DFT results

Formula & System & Theory & Remark & Result \\
\hline
an isolated pair of neutral Ag and In atoms & lowest electronic state found, relative to the separate atoms & scalar-relativistic ωB97M-V & not checked against measurements & energy relative to the separated atoms at R = 0.35 Å 8834.5 eV; energy relative to the separated atoms at R = 0.4 Å 6093.4 eV; energy relative to the separated atoms at R = 0.45 Å 4402.2 eV; energy relative to the separated atoms at R = 0.5 Å 3279.0 eV; energy relative to the separated atoms at R = 0.6 Å 1870.5 eV; energy relative to the separated atoms at R = 0.7 Å 1071.5 eV \\
isolated B⁰–Nb⁰ atom pair & lowest electronic state found, relative to the separate atoms & scalar-relativistic Hartree-Fock & not checked against measurements & energy relative to the separated atoms at R = 0.4 Å 861.8 eV; energy relative to the separated atoms at R = 0.45 Å 623.9 eV; energy relative to the separated atoms at R = 0.5 Å 463.1 eV; energy relative to the separated atoms at R = 0.6 Å 270.7 eV; energy relative to the separated atoms at R = 0.7 Å 164.4 eV; energy relative to the separated atoms at R = 0.8 Å 99.86 eV \\
isolated Sr⁰–Rh⁰ atom pair & lowest electronic state found, relative to the separate atoms & scalar-relativistic Hartree-Fock & not checked against measurements & energy relative to the separated atoms at R = 1.3 Å 46.80 eV; energy relative to the separated atoms at R = 1.4 Å 29.58 eV; energy relative to the separated atoms at R = 1.5 Å 18.72 eV; energy relative to the separated atoms at R = 1.6 Å 11.94 eV; energy relative to the separated atoms at R = 1.8 Å 5.234 eV; energy relative to the separated atoms at R = 2 Å 2.899 eV \\
an isolated pair of neutral Al and Hg atoms & lowest electronic state found, relative to the separate atoms & scalar-relativistic Hartree-Fock & not checked against measurements & energy relative to the separated atoms at R = 1.2 Å 55.36 eV; energy relative to the separated atoms at R = 1.3 Å 36.87 eV; energy relative to the separated atoms at R = 1.4 Å 25.00 eV; energy relative to the separated atoms at R = 1.5 Å 17.21 eV; energy relative to the separated atoms at R = 1.6 Å 11.97 eV; energy relative to the separated atoms at R = 1.8 Å 5.791 eV \\
an isolated pair of neutral Lu and W atoms & lowest electronic state found, relative to the separate atoms & scalar-relativistic PBE0 & not checked against measurements & energy relative to the separated atoms at R = 0.4 Å 9982.6 eV; energy relative to the separated atoms at R = 0.45 Å 6948.5 eV; energy relative to the separated atoms at R = 0.5 Å 4897.0 eV; energy relative to the separated atoms at R = 0.6 Å 2497.4 eV; energy relative to the separated atoms at R = 0.7 Å 1332.4 eV; energy relative to the separated atoms at R = 0.8 Å 749.8 eV \\
isolated P⁰–Cr⁰ atom pair & lowest electronic state found, relative to the separate atoms & scalar-relativistic Hartree-Fock & not checked against measurements & energy relative to the separated atoms at R = 0.2 Å 6991.3 eV; energy relative to the separated atoms at R = 0.25 Å 4481.3 eV; energy relative to the separated atoms at R = 0.3 Å 2971.9 eV; energy relative to the separated atoms at R = 0.35 Å 2014.9 eV; energy relative to the separated atoms at R = 0.4 Å 1416.0 eV; energy relative to the separated atoms at R = 0.45 Å 1030.0 eV \\
an isolated pair of neutral Ti and Ni atoms & lowest electronic state found, relative to the separate atoms & scalar-relativistic Hartree-Fock & not checked against measurements & energy relative to the separated atoms at R = 0.2 Å 11335.7 eV; energy relative to the separated atoms at R = 0.25 Å 6892.2 eV; energy relative to the separated atoms at R = 0.3 Å 4417.2 eV; energy relative to the separated atoms at R = 0.35 Å 2986.5 eV; energy relative to the separated atoms at R = 0.4 Å 2115.1 eV; energy relative to the separated atoms at R = 0.45 Å 1540.9 eV \\
isolated Y⁰–Ba⁰ atom pair & lowest electronic state found, relative to the separate atoms & scalar-relativistic PBE0 & not checked against measurements & energy relative to the separated atoms at R = 1.4 Å 63.36 eV; energy relative to the separated atoms at R = 1.5 Å 44.23 eV; energy relative to the separated atoms at R = 1.6 Å 30.73 eV; energy relative to the separated atoms at R = 1.8 Å 14.53 eV; energy relative to the separated atoms at R = 2 Å 6.597 eV; energy relative to the separated atoms at R = 2.2 Å 2.803 eV \\
an isolated pair of neutral N and Cd atoms & lowest electronic state found, relative to the separate atoms & scalar-relativistic ωB97M-V & not checked against measurements & energy relative to the separated atoms at R = 1.6 Å 3.224 eV; energy relative to the separated atoms at R = 1.8 Å 1.141 eV; energy relative to the separated atoms at R = 2 Å 0.189 eV; energy relative to the separated atoms at R = 2.2 Å -0.073 eV \\
isolated Be⁰–Sc⁰ atom pair & lowest electronic state found, relative to the separate atoms & scalar-relativistic MP2 & not checked against measurements & energy relative to the separated atoms at R = 0.7 Å 96.38 eV; energy relative to the separated atoms at R = 0.8 Å 60.53 eV; energy relative to the separated atoms at R = 0.9 Å 37.84 eV; energy relative to the separated atoms at R = 1 Å 23.99 eV; energy relative to the separated atoms at R = 1.1 Å 15.74 eV; energy relative to the separated atoms at R = 1.2 Å 11.03 eV \\
isolated Cr⁰–Ta⁰ atom pair & lowest electronic state found, relative to the separate atoms & scalar-relativistic ωB97M-V & not checked against measurements & energy relative to the separated atoms at R = 0.3 Å 9698.7 eV; energy relative to the separated atoms at R = 0.35 Å 6452.0 eV; energy relative to the separated atoms at R = 0.4 Å 4379.9 eV; energy relative to the separated atoms at R = 0.45 Å 3041.8 eV; energy relative to the separated atoms at R = 0.5 Å 2168.6 eV; energy relative to the separated atoms at R = 0.6 Å 1170.7 eV \\
an isolated pair of neutral C and Ca atoms & lowest electronic state found, relative to the separate atoms & scalar-relativistic r2SCAN & not checked against measurements & energy relative to the separated atoms at R = 1.4 Å 2.350 eV; energy relative to the separated atoms at R = 1.5 Å 1.007 eV; energy relative to the separated atoms at R = 1.6 Å 0.138 eV; energy relative to the separated atoms at R = 1.8 Å -1.424 eV; energy relative to the separated atoms at R = 2 Å -2.443 eV \\
isolated neutral Au–Au atom pair & lowest electronic state found, relative to the separate atoms & scalar-relativistic r2SCAN & not checked against measurements & energy relative to the separated atoms at R = 1.6 Å 24.05 eV; energy relative to the separated atoms at R = 1.8 Å 7.815 eV; energy relative to the separated atoms at R = 2 Å 0.974 eV; energy relative to the separated atoms at R = 2.2 Å -1.639 eV; energy relative to the separated atoms at R = 2.4 Å -2.384 eV \\
isolated Te⁰–Hg⁰ atom pair & lowest electronic state found, relative to the separate atoms & scalar-relativistic r2SCAN & not checked against measurements & energy relative to the separated atoms at R = 0.9 Å 557.4 eV; energy relative to the separated atoms at R = 1 Å 354.3 eV; energy relative to the separated atoms at R = 1.1 Å 225.8 eV; energy relative to the separated atoms at R = 1.2 Å 144.6 eV; energy relative to the separated atoms at R = 1.3 Å 93.24 eV; energy relative to the separated atoms at R = 1.4 Å 60.42 eV \\
an isolated pair of neutral Cr and Ir atoms & lowest electronic state found, relative to the separate atoms & scalar-relativistic ωB97M-V & not checked against measurements; lacks spin-orbit coupling, which matters here & energy relative to the separated atoms at R = 1.6 Å 3.194 eV; energy relative to the separated atoms at R = 1.8 Å -0.213 eV; energy relative to the separated atoms at R = 2 Å -1.276 eV \\
an isolated pair of neutral Se and Br atoms & lowest electronic state found, relative to the separate atoms & scalar-relativistic ωB97M-V & not checked against measurements & energy relative to the separated atoms at R = 0.3 Å 7710.4 eV; energy relative to the separated atoms at R = 0.35 Å 5172.8 eV; energy relative to the separated atoms at R = 0.4 Å 3618.4 eV; energy relative to the separated atoms at R = 0.45 Å 2578.0 eV; energy relative to the separated atoms at R = 0.5 Å 1890.0 eV; energy relative to the separated atoms at R = 0.6 Å 1077.0 eV \\
an isolated pair of neutral Ba and Pt atoms & lowest electronic state found, relative to the separate atoms & scalar-relativistic ωB97M-V & not checked against measurements; lacks spin-orbit coupling, which matters here & energy relative to the separated atoms at R = 2 Å -1.223 eV; energy relative to the separated atoms at R = 2.2 Å -3.240 eV \\
isolated Co⁰–Ir⁰ atom pair & lowest electronic state found, relative to the separate atoms & scalar-relativistic r2SCAN & not checked against measurements & energy relative to the separated atoms at R = 0.35 Å 7425.6 eV; energy relative to the separated atoms at R = 0.4 Å 5015.2 eV; energy relative to the separated atoms at R = 0.45 Å 3507.0 eV; energy relative to the separated atoms at R = 0.5 Å 2519.2 eV; energy relative to the separated atoms at R = 0.6 Å 1347.2 eV; energy relative to the separated atoms at R = 0.7 Å 728.7 eV \\
isolated B⁰–I⁰ atom pair & lowest electronic state found, relative to the separate atoms & scalar-relativistic Hartree-Fock & not checked against measurements & energy relative to the separated atoms at R = 0.5 Å 605.5 eV; energy relative to the separated atoms at R = 0.6 Å 355.1 eV; energy relative to the separated atoms at R = 0.7 Å 216.8 eV; energy relative to the separated atoms at R = 0.8 Å 138.8 eV; energy relative to the separated atoms at R = 0.9 Å 92.40 eV; energy relative to the separated atoms at R = 1 Å 62.42 eV \\
isolated Se⁰–Os⁰ atom pair & lowest electronic state found, relative to the separate atoms & scalar-relativistic ωB97M-V & not checked against measurements; lacks spin-orbit coupling, which matters here & energy relative to the separated atoms at R = 1.1 Å 127.2 eV; energy relative to the separated atoms at R = 1.2 Å 78.71 eV; energy relative to the separated atoms at R = 1.3 Å 48.07 eV; energy relative to the separated atoms at R = 1.4 Å 28.61 eV; energy relative to the separated atoms at R = 1.5 Å 16.19 eV; energy relative to the separated atoms at R = 1.6 Å 8.325 eV \\
isolated Zn⁰–Hf⁰ atom pair & lowest electronic state found, relative to the separate atoms & scalar-relativistic CCSD(T) & not checked against measurements; lacks spin-orbit coupling, which matters here & energy relative to the separated atoms at R = 1 Å 155.7 eV; energy relative to the separated atoms at R = 1.1 Å 98.46 eV; energy relative to the separated atoms at R = 1.2 Å 63.04 eV; energy relative to the separated atoms at R = 1.3 Å 41.08 eV; energy relative to the separated atoms at R = 1.4 Å 27.34 eV; energy relative to the separated atoms at R = 1.5 Å 18.59 eV \\
isolated H⁰–Os⁰ atom pair & lowest electronic state found, relative to the separate atoms & scalar-relativistic LDA & not checked against measurements; lacks spin-orbit coupling, which matters here & energy relative to the separated atoms at R = 1 Å 5.315 eV; energy relative to the separated atoms at R = 1.1 Å 1.373 eV; energy relative to the separated atoms at R = 1.2 Å -1.017 eV; energy relative to the separated atoms at R = 1.3 Å -2.411 eV \\
isolated Rb⁰–Os⁰ atom pair & lowest electronic state found, relative to the separate atoms & scalar-relativistic CCSD(T) & not checked against measurements; lacks spin-orbit coupling, which matters here & energy relative to the separated atoms at R = 1.1 Å 145.2 eV; energy relative to the separated atoms at R = 1.2 Å 92.71 eV; energy relative to the separated atoms at R = 1.3 Å 59.76 eV; energy relative to the separated atoms at R = 1.4 Å 38.70 eV; energy relative to the separated atoms at R = 1.5 Å 24.93 eV; energy relative to the separated atoms at R = 1.6 Å 15.75 eV \\
an isolated pair of neutral Mn and Kr atoms & lowest electronic state found, relative to the separate atoms & scalar-relativistic PBE0 & not checked against measurements & energy relative to the separated atoms at R = 0.6 Å 844.1 eV; energy relative to the separated atoms at R = 0.7 Å 503.4 eV; energy relative to the separated atoms at R = 0.8 Å 305.7 eV; energy relative to the separated atoms at R = 0.9 Å 187.9 eV; energy relative to the separated atoms at R = 1 Å 119.4 eV; energy relative to the separated atoms at R = 1.1 Å 77.79 eV \\
isolated Sc⁰–Hg⁰ atom pair & lowest electronic state found, relative to the separate atoms & scalar-relativistic r2SCAN & not checked against measurements & energy relative to the separated atoms at R = 0.7 Å 729.9 eV; energy relative to the separated atoms at R = 0.8 Å 433.2 eV; energy relative to the separated atoms at R = 0.9 Å 267.5 eV; energy relative to the separated atoms at R = 1 Å 170.6 eV; energy relative to the separated atoms at R = 1.1 Å 111.2 eV; energy relative to the separated atoms at R = 1.2 Å 73.72 eV \\
isolated Ga⁰–Sr⁰ atom pair & lowest electronic state found, relative to the separate atoms & scalar-relativistic ωB97M-V & not checked against measurements & energy relative to the separated atoms at R = 2 Å 4.219 eV; energy relative to the separated atoms at R = 2.2 Å 2.098 eV; energy relative to the separated atoms at R = 2.4 Å 0.973 eV; energy relative to the separated atoms at R = 2.6 Å 0.446 eV \\
an isolated pair of neutral Te and Tl atoms & lowest electronic state found, relative to the separate atoms & scalar-relativistic LDA & not checked against measurements & energy relative to the separated atoms at R = 0.9 Å 566.6 eV; energy relative to the separated atoms at R = 1 Å 358.3 eV; energy relative to the separated atoms at R = 1.1 Å 227.7 eV \\
isolated Al⁰–W⁰ atom pair & lowest electronic state found, relative to the separate atoms & scalar-relativistic CCSD(T) & not checked against measurements; lacks spin-orbit coupling, which matters here & energy relative to the separated atoms at R = 1.5 Å 13.59 eV; energy relative to the separated atoms at R = 1.6 Å 8.868 eV; energy relative to the separated atoms at R = 1.8 Å 3.170 eV; energy relative to the separated atoms at R = 2 Å 0.344 eV; energy relative to the separated atoms at R = 2.2 Å -1.328 eV; energy relative to the separated atoms at R = 2.4 Å -2.085 eV \\
an isolated pair of neutral K and In atoms & lowest electronic state found, relative to the separate atoms & scalar-relativistic PBE0 & not checked against measurements & energy relative to the separated atoms at R = 2 Å 4.414 eV; energy relative to the separated atoms at R = 2.2 Å 2.221 eV; energy relative to the separated atoms at R = 2.4 Å 1.030 eV; energy relative to the separated atoms at R = 2.6 Å 0.400 eV; energy relative to the separated atoms at R = 2.8 Å -0.080 eV; energy relative to the separated atoms at R = 3 Å -0.377 eV \\
isolated Sc⁰–Mo⁰ atom pair & lowest electronic state found, relative to the separate atoms & scalar-relativistic ωB97M-V & not checked against measurements & energy relative to the separated atoms at R = 2 Å -0.667 eV \\
isolated H⁰–Xe⁰ atom pair & lowest electronic state found, relative to the separate atoms & scalar-relativistic CCSD(T) & not checked against measurements & energy relative to the separated atoms at R = 2 Å 0.632 eV; energy relative to the separated atoms at R = 2.2 Å 0.363 eV; energy relative to the separated atoms at R = 2.4 Å 0.204 eV; energy relative to the separated atoms at R = 2.6 Å 0.109 eV; energy relative to the separated atoms at R = 2.8 Å 0.053 eV \\
isolated H⁰–Li⁰ atom pair & lowest electronic state found, relative to the separate atoms & scalar-relativistic ωB97M-V & not checked against measurements & energy relative to the separated atoms at R = 0.05 Å 691.1 eV; energy relative to the separated atoms at R = 0.07 Å 450.8 eV; energy relative to the separated atoms at R = 0.1 Å 276.4 eV; energy relative to the separated atoms at R = 0.125 Å 199.0 eV; energy relative to the separated atoms at R = 0.15 Å 150.1 eV; energy relative to the separated atoms at R = 0.2 Å 94.16 eV \\